Calculated properties

- Ta3SbP6O24 in No. 146, valence-band holes: HSE06+SOC (remark: The holes are so heavy that they may hop rather than move in bands, which the calculation assumes) maximum PF/τ at 300 K 3.1 ×10¹⁰ W/(m K² s), maximum PF/τ at 600 K 1.8 ×10¹⁰ W/(m K² s), maximum PF/τ at 900 K 1.3 ×10¹⁰ W/(m K² s)
- CaC2 in No. 71: r2SCAN meta-GGA highest polar LO phonon frequency 433 cm⁻¹
- MgBaSiS4 in No. 11, valence-band holes: HSE06+SOC Seebeck coefficient at 300 K and a carrier concentration of 1e+18 cm⁻³ 605 uV/K, Seebeck coefficient at 300 K and a carrier concentration of 1e+19 cm⁻³ 408 uV/K, Seebeck coefficient at 300 K and a carrier concentration of 1e+20 cm⁻³ 219 uV/K, Seebeck coefficient at 300 K and a carrier concentration of 1e+21 cm⁻³ 61 uV/K
- Sr3ScB3O9 in No. 148, CB electrons: r²SCAN+SOC (remark: The electrons are so heavy that they may hop rather than move in bands, which the calculation assumes) Seebeck coefficient at 300 K and a carrier concentration of 1e+18 cm⁻³ -835 uV/K, Seebeck coefficient at 300 K and a carrier concentration of 1e+19 cm⁻³ -636 uV/K, Seebeck coefficient at 300 K and a carrier concentration of 1e+20 cm⁻³ -439 uV/K, Seebeck coefficient at 300 K and a carrier concentration of 1e+21 cm⁻³ -248 uV/K
- Al9Ni2Ba in No. 191: r2SCAN meta-GGA electron–phonon coupling constant λ 0.42, share of the total EPC constant due to the three lowest-frequency phonon branches 22 %, superconducting transition temperature 0.45 K, superconducting Tc from anisotropic theory 0.48 K, T_c^McMillan 0.55 K, Allen-Dynes superconducting critical temperature 0.56 K
- CoLuC2 in No. 38: r2SCAN meta-GGA bulk resistivity at room temperature 43.0 μΩ-cm
- HfS2 in No. 227, CB electrons: r²SCAN+SOC (remark: The undoped crystal's own electrons and holes change the coefficient by 10 μV/K or more up to 10¹⁸ per cm³ at 900 K, and the second set's often at heavier doping and lower temperature too. Those values hang on the gap, and on giving electrons and holes the same relaxation time. r2SCAN usually makes a gap too narrow. HSE06 gives these bands a gap of 1.37 eV) Seebeck coefficient at 600 K and a carrier concentration of 1e+18 cm⁻³ -516 uV/K, Seebeck coefficient at 600 K and a carrier concentration of 1e+19 cm⁻³ -320 uV/K, Seebeck coefficient at 600 K and a carrier concentration of 1e+20 cm⁻³ -145 uV/K, Seebeck coefficient at 600 K and a carrier concentration of 1e+21 cm⁻³ -49 uV/K
- Tb3Cu3Sb4 in I-43d: r2SCAN meta-GGA rms vibrational amplitude of terbium along a single axis at T = 298 K 0.087 angstrom, rms vibrational amplitude of copper along a single axis at T = 298 K 0.087 angstrom, rms vibrational amplitude of antimony along a single axis at T = 298 K 0.076 angstrom
- RuNiSe4 in No. 14, temperature: 300 K: r2SCAN meta-GGA κ_ph 10 W/(m K), phonon thermal conductivity of the isotopically pure crystal 11 W/(m K), polycrystalline lattice thermal conductivity (100 nm grain size) 7.2 W/(m K), lattice heat diffusivity 4.8 mm²/s, C_V/V 2.15 MJ/(m³ K), heat-capacity-weighted anharmonic linewidth-to-frequency ratio in percent 0.35
- NaAgC2N2 in No. 15: r2SCAN meta-GGA avg. on-site spring constant k of Na 44 N/m, avg. on-site spring constant k of Ag 135 N/m, avg. on-site spring constant k of C 695 N/m, avg. on-site spring constant k of N 636 N/m
- TiTa5Ir2 in P-4m2: PBEsol+SOC plasma frequency ω_p 3.7 eV, root mean square electron velocity on the Fermi surface 0.40 ×10⁶ m/s, ω_log 17 meV, λ-weighted rms phonon frequency √⟨ω²⟩ 20 meV, electron-phonon coupling constant λ times mean square phonon energy 130 meV², energy below which phonons contribute 50% of the EPC constant λ 16 meV
- CdGaON in Pca21, electrons: r²SCAN+SOC (remark: The undoped crystal's own electrons and holes change the coefficient by 10 μV/K or more up to 10¹⁸ per cm³ at 900 K, and the second set's often at heavier doping and lower temperature too. Those values hang on the gap, and on giving electrons and holes the same relaxation time. r2SCAN usually makes a gap too narrow. HSE06 gives these bands a gap of 1.64 eV) Seebeck coefficient at 900 K and a carrier concentration of 1e+18 cm⁻³ -390 uV/K, Seebeck coefficient at 900 K and a carrier concentration of 1e+19 cm⁻³ -217 uV/K, Seebeck coefficient at 900 K and a carrier concentration of 1e+20 cm⁻³ -82 uV/K
- NaPF6 in No. 225: r2SCAN meta-GGA ΔH_f -2.95 eV/atom
- LiGaSe2O6 in No. 122, temperature: 600 K: r2SCAN meta-GGA κ_ph 1.7 W/(m K), phonon thermal conductivity of the isotopically pure crystal 1.8 W/(m K), polycrystalline lattice thermal conductivity (100 nm grain size) 1.6 W/(m K), lattice heat diffusivity 0.64 mm²/s, C_V/V 2.74 MJ/(m³ K), heat-capacity-weighted anharmonic linewidth-to-frequency ratio in percent 5.3
- NbY3O7 in No. 2, CB electrons: r²SCAN+SOC Seebeck coefficient at 900 K and a carrier concentration of 1e+18 cm⁻³ -763 uV/K, Seebeck coefficient at 900 K and a carrier concentration of 1e+19 cm⁻³ -564 uV/K, Seebeck coefficient at 900 K and a carrier concentration of 1e+20 cm⁻³ -367 uV/K, Seebeck coefficient at 900 K and a carrier concentration of 1e+21 cm⁻³ -174 uV/K
- BeCd3O4 in No. 31: r²SCAN+SOC (remark: The undoped crystal's own electrons and holes change the coefficient by 10 μV/K or more up to 10¹⁹ per cm³ at 900 K, and the second set's often at heavier doping and lower temperature too. Those values, of which some even have their sign reversed, hang on the gap, and on giving electrons and holes the same relaxation time. r2SCAN usually makes a gap too narrow. HSE06 gives these bands a gap of 1.84 eV) intrinsic electrical conductivity divided by the relaxation time at 600 K 0.0015 ×10¹⁸ per Ω m s, intrinsic electrical conductivity divided by the relaxation time at 900 K 0.051 ×10¹⁸ per Ω m s